According to r²SCAN+rVV10, a surface Al atom (bonded to 3 O, and to C of the adsorbate; 0.6 Å above the adsorbate-free surface's top heavy atom; one of 2 alike) beside reacted AlEt3 (split into C2H5Al (on O) and 2 × C2H5 (on Al)) on clean α-Al2O3(0001) surface (coverage 0.73 × 10¹⁴ cm⁻²) (remark: other products may be lower) has a minimum bond distance r_min(Al–O) of 1.73 Å, a maximum Al–O bond length of 1.88 Å and an Al–C bond length to the adsorbate of 1.96 Å.